formation of Hacac* and Ru(acac)* from Ru(acac)2* and H* on Ru(10-15), Hacac: acetylacetone (enol), acac: acetylacetonate / r2SCAN+rVV10//rev-vdW-DF2 (remark: this method puts whole depositions too far uphill) / reaction energy (each species adsorbed separately) 0.07 eV